We ran optPBE-vdW on Ge substituting for Ga (5-fold site) in La2Pt4Ga3Si (C222) (1 in 9) and found that its N(E) within ~0.4 eV of EF is 0.539 states/eV per atom.